Simulation summary

compound	space group	method	result
Bi₄PdRh₃Sr₂	P4̄m2	r2SCAN+rVV10	interband imaginary permittivity ε″ at 3 eV 7.3; interband imaginary permittivity ε″ at 5 eV 8.0
Pt₃Sb₂	P3̄m1	r²SCAN	interband imaginary permittivity ε″ at 0.5 eV 68; interband imaginary permittivity ε″ at 0.75 eV 46; interband imaginary permittivity ε″ at 1 eV 37; interband imaginary permittivity ε″ at 1.25 eV 34; interband imaginary permittivity ε″ at 1.5 eV 25; interband imaginary permittivity ε″ at 2 eV 16
SrP₃	C2/m	r²SCAN	interband imaginary permittivity ε″ at 0.5 eV 1.0; interband imaginary permittivity ε″ at 0.75 eV 0.87; interband imaginary permittivity ε″ at 1 eV 1.0; interband imaginary permittivity ε″ at 1.25 eV 1.5; interband imaginary permittivity ε″ at 1.5 eV 2.1; interband imaginary permittivity ε″ at 2 eV 4.3
Sc3ZrSi8	Pmm2	r²SCAN	interband imaginary permittivity ε″ at 3 eV 17; interband imaginary permittivity ε″ at 5 eV 12